Calculated properties

Within OFR2, Hf8Ni6CuAu in Cm (remark: doubtful: it includes the strain energy of another functional's geometry) is found to have an energy of mixing from Hf4Ni3Au and Hf4Ni3Cu in the Pm structure of -0.697 meV/atom.